Calculated properties

Calculations on HfMoN₂ (#51) with PBEsol (remark: without LO-TO splitting) yield a highest phonon wavenumber at q = 0 (without LO–TO splitting) of 676 cm-1. Calculations on zinc blende GaN with PBEsol+D3(BJ) yield a mean electronic dielectric constant ε∞ of 5.908, a n∞ (orientational average) of 2.431 and an optical anisotropy Δn (ne − no) of 0.000. In the lab, it shows an electronic permittivity of 5.35 (zinc blende, single crystal, 300 K) and a refractive index of 2.25 (zincblende, at 1550 nm). Calculations on AlCl3 (R-3) (at 3 GPa) with MACE-MPA-0+D3(BJ) (machine-learned potential) yield a lowest zone-centre optic mode frequency (negative when imaginary) of 121.4 cm-1. Calculations on ilmenite CdSnO₃ (+1.2% biaxial strain in the (10-10) plane) with PBEsol (remark: doubtful) yield a mean electronic dielectric constant ε∞ of 5.044 and a n∞ (orientational average) of 2.246. Calculations on ZnP2 (P63/mmc) (on the lattice of HgP2) with PBEsol (remark: without LO-TO splitting) yield a highest phonon wavenumber at q = 0 (without LO–TO splitting) of 503 cm-1. With r²SCAN, we obtain for double perovskite NaLa₂TaO₆ an atomic volume of 13.9 Å³ per atom. Calculations on PtRh₃Cu₂Al₆ (#107) with PET-OMAD-S (machine-learned potential) yield a Voigt–Reuss–Hill shear modulus of 61.23 GPa, a Young's modulus (Voigt–Reuss–Hill average) of 163.3 GPa, a highest phonon frequency at q = 0 for the cell used in the calculation of 350.7 cm-1, a Hill-averaged Poisson ratio of 0.333, a longitudinal sound velocity vl (polycrystalline) of 5.432 km/s and a transverse acoustic velocity vT in polycrystalline form of 2.716 km/s. Calculations on AlNbO₄ (#30) with r²SCAN (remark: without LO-TO splitting) yield a highest phonon wavenumber at q = 0 (without LO–TO splitting) of 883 cm-1. Calculations on LaPtSn₃ (#107) with HSE06 yield a calculated band gap of 0.00 eV. With HSE06, we obtain for HgPbS2 (P-4m2) (at 1.5 GPa) an atomic volume of 29.7 Å³ per atom. With HSE06, we obtain for Cu₂SnSiO₆ (#25) (+2.25% shear strain between [100] and [010]) (remark: not the ground state) a highest spin moment of any atom of 0.773 Bohr magnetons, an energy difference ΔE with respect to the unstrained lattice of 0.357 meV/atom and a stress in shear of 0.383 GPa. With r²SCAN, we obtain for CsRb₂Ir₃S₆ (#8) (+1% biaxial strain in the (001) plane) an energy difference ΔE with respect to the unstrained lattice of 2.514 meV/atom and an average in-plane normal stress (+ tensile, − compressive) of 1.836 GPa. Calculations on NaIn₂BiI₆ (#146) with optB86b-vdW (remark: doubtful: it includes the strain energy of another functional's geometry) yield a formation enthalpy of -0.88 eV atom⁻¹. With PBEsol, we obtain for CuAgHgSnSe₂Te₂ (#5) a lowest zone-centre optic mode frequency (negative when imaginary) of 24.13 cm-1. With PBEsol, we obtain for PdAuNiSn₂ (#156) a density of states within about 0.2 eV of the Fermi energy of 0.409 states/eV per atom, a Voigt–Reuss–Hill shear modulus of 23.33 GPa, a Young's modulus (Voigt–Reuss–Hill average) of 65.85 GPa, an elastic stiffness constant C11 of 157.8 GPa, an elastic stiffness constant C12 of 118.2 GPa and an elastic stiffness constant C13 of 89.54 GPa. With r²SCAN, we obtain for W3VCN (Imm2) (-3% biaxial strain in the (010) plane) a density of states within about 0.2 eV of the Fermi energy of 0.363 states/eV per atom, an energy difference ΔE with respect to the unstrained lattice of 55.72 meV/atom and an average in-plane normal stress (+ tensile, − compressive) of -26.87 GPa. With PET-OMat-S (machine-learned potential), we obtain for Nb₂IrPt₅ (#139) a lowest zone-centre optic mode frequency (negative when imaginary) of 61.21 cm-1. Calculations on HfZrS₄ (#10) (-3% uniaxial strain along [010], other dimensions held) with r²SCAN+rVV10 yield a calculated band gap of 0.95 eV. Calculations on α-Sn (+1% biaxial strain in the (111) plane) with r²SCAN yield an a-axis length of 6.600 Å, a density of 5.487 g/cm^3, a ⟨dNN⟩ of 2.848 Å, a shortest Sn nearest-neighbour distance of 2.848 Å, a maximum first-shell bond length around tin of 2.861 Å and a lattice strain perpendicular to the (111) planes of -0.574 %. In experiments on unstrained Sn (α, Fd-3m), the density is 5.76 g/cm³ (293 K). In experiments on unstrained Sn (α, diamond, Fd-3m), a = 6.489 Å (below 13 C). With PET-MAD-S 1.6 (machine-learned potential), we obtain for La2CuAuZn4Ge2 (Amm2) a formation enthalpy of -0.57 eV atom⁻¹. Calculations on Sn₂Ge₃Se₂Te₃ (#160) with r²SCAN yield a calculated smallest direct gap of 0.623 eV. Calculations on B₅N₄Sb (#82) with TASK yield an effective mass of electrons of 0.34 m_0. Calculations on TiAg (#51) (+2.4% biaxial strain in the (010) plane) with HSE03 yield a calculated band gap of 0.00 eV. Calculations on RbTaF₃ (#221) with HSE06 yield a density of states within about 0.2 eV of the Fermi energy of 0.939 states/eV per atom.